Calculations on La₂CeO₄S in R3̄m, no. 166 with PBEsol, at 300 K with vibrations yield an atomic volume at 300 K with phonon contributions (PBEsol) of 17.06 Å3/atom.